First-principles data

Cu₂₁Mn₃Si₃O₁₂(PO₄)₅ in P1 / hybrid DFT (HSE06) / calculated band gap: 2.00 eV
Sr₃SnS(100) in Pnma / r2SCAN+rVV10 / ionization potential: 2.11 eV
Na₂CuP in Cmcm / DFT (r2SCAN) / net magnetic moment: 0.00 μB per atom
W4As3S8 in P-3 / vdW-DF-cx / formation energy: -0.70 eV per atom